Computed values

| crystal | symmetry | theory | remark | magnetization M [μB per atom] |
|---|---|---|---|---|
| Cl7 Cs1 La2 | Cmcm | r²SCAN+rVV10 | - | 0.00 |
| Bi3 Br7 S1 | P3m1 | r²SCAN+D4 | - | 0.00 |
| Ba2 Ca2 Mn3 O9 | Imm2 | r2SCAN | - | 0.00 |
| Al1 F6 H3 | P6322 | PBE | - | 0.00 |
| K1 Pd1 Rb1 Sb2 | Cmcm | r²SCAN+rVV10 | - | 0.00 |
| Na3Al2Sn2Sb | Cmcm | r²SCAN+rVV10 | - | 0.00 |
| B3 O8 P1 Sr1 | P212121 | r2SCAN | - | 0.00 |
| K2MoCl4 | I4/mmm | r²SCAN+rVV10 | - | 0.00 |
| NaSrAs | P63/mmc | HSEsol | - | 0.00 |
| Li1 Pt2 Ta1 | C2/m | r2SCAN | - | 0.00 |
| Cr1 Fe1 Na2 S4 | P2/c | r2SCAN | - | 0.00 |
| Cs1 O6 Se2 Y1 | P63mc | PBE | - | 0.00 |
| Ca3 Lu4 O9 | C2/m | r2SCAN | - | 0.00 |
| Al3 Ni2 Pd1 Sc3 | P-62m | r2SCAN | - | 0.00 |
| MgBr2·2H2O | C2/m | r²SCAN+D3 | - | 0.00 |
| Li2Po (dilithium polonide) | Fm-3m | r²SCAN+rVV10 | - | 0.00 |
| MnCo2PdN | P4/mmm | r2SCAN | - | 1.49 |
| Na2NiF5 | C2/c | r²SCAN+U | - | 0.00 |
| Eu1 Na1 S2 | R-3m | r²SCAN+rVV10 | the magnetic order is undecided | 1.50 |
| Gd2 P4 Y3 | R-3m | r²SCAN+rVV10 | - | 0.00 |
| Br4 P1 | Cm | r²SCAN+D4 | - | 0.00 |
| ThN2 (thorium dinitride) | I4/mmm | r2SCAN | - | 0.00 |
| YO(OH) (yttrium oxide hydroxide) | Pmn21 | r2SCAN | - | 0.00 |
| NaTaF6 | Fm-3m | PBE0 | - | 0.00 |